Computed values

Within HSEsol, a slab cut parallel to the (11$\bar{2}$0) plane of AuPd (about 8 Å thick, with Ag for the outermost Au) is found to have a calculated band gap of 0.00 eV.

A neutral Hf vacancy in HfZrCN in P3m1 (36-atom cell) was studied in DFT-r2SCAN, where its density of states within about 0.4 eV of the Fermi level equals 0.277 states/eV per atom.

HgPbSn$_{2}$SeTe$_{3}$ in Amm2, No. 38 was studied in DFT-PBEsol, where its mean distance from Sn to its 2 nearest neighbours equals 2.959 Å.

Within DFT-PBEsol, the $\mathrm{Bi_{Nb}}$ defect in a sheet of NbSSe (8.33% Bi) (remark: doubtful) is found to have a work function of 5.85 eV.

Within RPBE, the (111) surface of Ir2P in Fm-3m (6.5 Å film) (remark: doubtful: it includes the strain energy of another functional's geometry) is found to have a surface energy of 1.93 J/m².

The $\mathrm{v_{Cd}}^{0}$ defect in SnCd$_{2}$Se$_{3}$ in P$\bar{3}$m1, No. 164 (24-atom cell, from the pure elements) was studied in PET-OMat-S (machine-learned potential), where its formation energy equals 0.99 eV.

In4GaSb5 in R3m was studied in SevenNet-l3i5 (machine-learned potential), where its bulk modulus equals 36 GPa.

V$_{2}$Ti$_{2}$ZrN$_{5}$ in Immm, No. 71 was studied in PW91, where its density of states within about 0.4 eV of the Fermi level equals 0.621 states/eV per atom.

A slab cut parallel to the (001) plane of protactinium dicarbide (about 9 Å thick, with Ge for the outermost C) was studied in DFT-PBEsol, where its mean distance to the nearest neighbour equals 1.986 Å, its height between the outermost atoms equals 9.326 Å and its distance from a replaced site to the nearest atom of the rest of the film equals 2.029 Å.

The $\mathrm{Bi_{Se}}$ defect (site 3 of 4) in Ga$_{3}$InSe$_{4}$ in P3m1, No. 156 (1 in 16) was studied in PBE+rVV10L (remark: doubtful: it includes the strain energy of another functional's geometry), where its substitution energy equals 2.04 eV.

Ba substituting for Rb in CsRbNiF6 in F-43m (1 in 4) was studied in DFT-PBEsol, where its net spin moment of the cell equals 1 μB and its largest spin moment on one atom equals 0.179 μB.

The (001) surface of LaNbO4 in I41/a (14.7 Å film) was studied in DFT-r2SCAN, where its electron affinity equals 2.88 eV.

Within PET-OMat-S+D3(BJ) (machine-learned potential), the $\mathrm{As_{Se}}$ defect in pyrite-type zinc diselenide (1 in 16) is found to have a substitution energy of 0.82 eV.

Within DFT-PBE, a slab cut parallel to the (010) plane of NiIrSi$_{2}$ (about 12 Å thick (on the ordered crystal's own axes)) is found to have a density of states within about 0.2 eV of the Fermi level of 0.363 states/eV per atom.

The (111) surface of Pt in Fm-3m (6.8 Å film) was studied in DFT-PBEsol, where its surface energy equals 1.89 J/m². Experimentally, Pt (Fm-3m) has a mean surface energy of 2.28 J/m² (polycrystal).

A sheet of CoSO in P3m1 (2 layers) was studied in DFT (LDA), where its density of states within about 0.2 eV of the Fermi level equals 1.137 states/eV per atom.

Within PBE0@PBE, a sheet of α-PtO2 in P-3m1 (2 layers) is found to have an ionization energy of 8.53 eV.

The (11$\bar{2}$0) surface of Al$_{2}$Ga$_{3}$P$_{5}$ in R3m, No. 160 (3.9 Å film) was studied in revPBE (remark: doubtful: it includes the strain energy of another functional's geometry), where its surface energy equals 0.59 J/m².

The (001) surface of CdAg$_{2}$ in Immm, No. 71 (9.0 Å film) was studied in vdW-DF-cx, where its density of states within about 0.2 eV of the Fermi level equals 0.280 states/eV per atom.

Within r²SCAN+rVV10, a (100) film of TiSi (about 7 Å thick, with Hf for the outermost Ti) is found to have a work function of 3.70 eV.

Within DFT-PBE, the (010) surface of Bi$_{2}$NbTa in Imm2, No. 44 (5.8 Å film) is found to have a mean distance to the nearest neighbour of 2.875 Å, a distance between the film's outermost nuclei of 4.940 Å and a shortest distance between two atoms of 2.734 Å.

Within DFT (LDA), the (100) surface of Al$_{2}$Ga$_{3}$AsSb$_{4}$ in Imm2, No. 44 (6.4 Å film) (remark: doubtful: the gap is so narrow that the bands may be crossed or inverted) is found to have a calculated band gap of 0.02 eV.

Within DFT-PBEsol, the (11-20) surface of LiSbTe2 in P-3m1 (6.4 Å film) is found to have a surface energy of 0.53 J/m².

BaSrTi2O6 in I4mm was studied in PBE0, where its calculated band gap equals 4.05 eV. In the lab, Ba0.5Sr0.5TiO3 (alloy, Pm-3m) shows an optical gap of 3.96 eV (film).